Computed values

We ran LAK on Ca$_2$Pt$_2$Cd in Immm (remark: not checked against measurements) and found that its resistivity–mean free path product for transport along a, constant-λ approximation is 11.6 ×10⁻¹⁶ Ω m², its (ρ₀λ)_b, constant mean free path is 13.9 ×10⁻¹⁶ Ω m², its ρλ along the c axis at constant λ is 21.8 ×10⁻¹⁶ Ω m² and its directionally averaged resistivity–mean free path product, constant-λ approximation is 14.7 ×10⁻¹⁶ Ω m².
When TiRuP in P$\bar{6}$2m is calculated with DFT (r2SCAN) (remark: not checked against measurements; the lattice has imaginary phonons at 295 K in one or more functionals), the resistivity–mean free path product for transport along a, constant-λ approximation is 27.3 ×10⁻¹⁶ Ω m², the ρλ along the c axis at constant λ is 7.75 ×10⁻¹⁶ Ω m² and the directionally averaged resistivity–mean free path product, constant-λ approximation is 14.8 ×10⁻¹⁶ Ω m².
We ran r²SCAN + spin-orbit coupling on Nb$_7$B$_4$C$_4$ in Immm (relaxed using the r2SCAN functional, a the shortest axis and c the longest) and found that its resistivity–mean free path product for transport along a, constant-λ approximation is 14.0 ×10⁻¹⁶ Ω m², its (ρ₀λ)_b, constant mean free path is 16.8 ×10⁻¹⁶ Ω m², its ρλ along the c axis at constant λ is 61.1 ×10⁻¹⁶ Ω m² and its ρλ (constant λ, from direction-averaged σ) is 20.4 ×10⁻¹⁶ Ω m².
We ran LAK on LiRh3 in Imm2 (remark: not checked against measurements) and found that its resistivity–mean free path product for transport along a, constant-λ approximation is 4.62 ×10⁻¹⁶ Ω m², its (ρ₀λ)_b, constant mean free path is 10.4 ×10⁻¹⁶ Ω m², its ρλ along the c axis at constant λ is 6.66 ×10⁻¹⁶ Ω m² and its directionally averaged resistivity–mean free path product, constant-λ approximation is 6.49 ×10⁻¹⁶ Ω m².